First-principles data

crystal & space group & method & result \\
\hline
ordered ZnSe$_{0.5}$Te$_{0.5}$ & I-42d & PET-OMat-S (machine-learned potential) & lowest ω$_{opt}$(Γ) (< 0 if imaginary) 58.37 1/cm \\
Al$_{2}$Ga$_{3}$As$_{3}$Sb$_{2}$ & Cm & PBEsol & lowest ω$_{opt}$(Γ) (< 0 if imaginary) 50.52 1/cm \\
Ga$_{4}$Ca$_{3}$Si$_{2}$ & C2/m & PBEsol & lowest ω$_{opt}$(Γ) (< 0 if imaginary) 43.83 1/cm \\
Al$_{2}$Pt$_{5}$Mg & I4/mmm & PBEsol & lowest ω$_{opt}$(Γ) (< 0 if imaginary) 76.15 1/cm \\
AuNiLa$_{2}$Mg$_{4}$ & Amm2 & MACE-MPA-0 (machine-learned potential) & lowest ω$_{opt}$(Γ) (< 0 if imaginary) 62.68 1/cm \\
Al$_{2}$Ga$_{2}$AsSb$_{3}$ & Cm & PET-MAD-S 1.6 (machine-learned potential) & lowest ω$_{opt}$(Γ) (< 0 if imaginary) 48.64 1/cm \\
NbAl$_{2}$KO$_{6}$ & C2/c & PBEsol & lowest ω$_{opt}$(Γ) (< 0 if imaginary) 23.26 1/cm \\
Al$_{4}$CuNi$_{2}$Pt & P4mm & PBEsol & lowest ω$_{opt}$(Γ) (< 0 if imaginary) 74.08 1/cm \\
LuRbFr$_{2}$F$_{6}$ & Fm-3m & PBEsol & lowest ω$_{opt}$(Γ) (< 0 if imaginary) -57.00 1/cm; mean electronic dielectric constant ε$_{∞}$ 2.366; isotropically averaged refractive index n(λ → ∞) 1.538; linear birefringence (e-ray index minus o-ray index) 0.000 \\
BiGdO$_{4}$ & P2$_{1}$/c & PBEsol & lowest ω$_{opt}$(Γ) (< 0 if imaginary) 63.21 1/cm \\
WCo2Al & P4/mmm & MACE-MPA-0 (machine-learned potential) & lowest ω$_{opt}$(Γ) (< 0 if imaginary) 126.7 1/cm \\
Pt$_{3}$Co$_{2}$ & I4/mmm & MACE-MPA-0 (machine-learned potential) & lowest ω$_{opt}$(Γ) (< 0 if imaginary) 74.74 1/cm \\